Simulation summary

compound & space group & system & theory & remark & substitution energy [eV] \\
\hline
NiAs-type aluminium arsenide & P6$_3$/mmc & point defect $\mathrm{Mn_{Al}}$, 1-in-18 replacement & HSE06 & doubtful: it includes the strain energy of another functional's geometry & 0.0 \\